According to DFT (PBEsol), 8H-SiC [P6_3mc] (uniaxial ε_[1-100] = +3%, ε⊥ = 0) has a theoretical electronic band gap of 1.51 eV. In the lab, unstrained SiC (8H, P63mc) shows a band gap of 2.86 eV (indirect, exciton gap). According to DFT (PBEsol), Ga5N2As3 [R3m] (at 12 GPa) has a lowest optical phonon frequency at Γ (imaginary shown as negative) of 30.32 cm-1. According to r2SCAN meta-GGA, Sr2HfSe4 [Pbam] has a mass density of 5.601 g/cc, an average nearest-neighbor distance of 2.784 Å, a cell length a of 7.667 Å, a lattice parameter b of 12.45 Å, a lattice parameter c of 4.159 Å and a mean distance between the Se site and its first-shell neighbors of 2.720 Å. At the rVV10 level, SrPbCl2I2 [P-1] shows a formation enthalpy of -1.77 eV per atom. At the HSE06 hybrid DFT level, Sr2MnSeO6 [I4/m] (remark: not the ground state) shows a N(E) within ~0.4 eV of EF of 0.042 states/eV per atom, a spin polarisation near the Fermi level of 89.62 % and a largest local spin magnetic moment μ_spin of 2.963 μB. At the WC level, B3PAsSb [Imm2] (at 3 GPa) shows a theoretical electronic band gap of 0.45 eV. At the rVV10 level, NbOClBr2 [C2] shows a Hill shear modulus of 12.69 GPa, an isotropic Young's modulus in the Voigt–Reuss–Hill (VRH) scheme of 31.71 GPa and a polycrystalline Poisson's ratio ν (Hill average) of 0.249. According to r2SCAN meta-GGA, CaBe3 [P6_3/mmc] has a cell volume per atom of 16.0 Å^3/atom. At the B3PW91 level, NaSnN [P6_3mc] shows a theoretical direct band gap of 2.733 eV. At the r2SCAN meta-GGA level, MoAu3 [Pmmn] (remark: doubtful) shows a cell volume per atom of 17.4 Å^3/atom. According to DFT (PBEsol), Sc5Y3N8 [R-3m] has a formation enthalpy of -1.94 eV per atom. According to HSEsol+SOC, ZrVSn [I4/mmm] (remark: without LO-TO splitting) has a highest phonon wavenumber at q = 0 (without LO–TO splitting) of 289 cm-1. According to r2SCAN meta-GGA, V5Ru [Cmmm] ((100) plane strained biaxially by -1.5%) (remark: without LO-TO splitting) has a highest phonon wavenumber at q = 0 (without LO–TO splitting) of 321 cm-1. At the r²SCAN+SOC level, PbLaS2F [P4/nmm] shows a theoretical direct band gap of 0.859 eV. According to r2SCAN meta-GGA, Pd2AgCu3 [P4/mmm] has a N(E) within ~0.2 eV of EF of 0.228 states/eV per atom, a directionally averaged bare plasma frequency of 5.877 eV, a Drude ħω_p (ab-plane component) of 5.884 eV, an intraband plasma energy for polarisation parallel to the c axis of 5.863 eV, a ρ × λ (directional average) of 13.36 10⁻¹⁶ Ω m² and a ρλ figure of merit for basal-plane transport of 13.05 10⁻¹⁶ Ω m². According to DFT (PBEsol), Al8C2S7O [Cm] has a highest Γ-point phonon frequency of the simulation cell of 746.6 cm-1.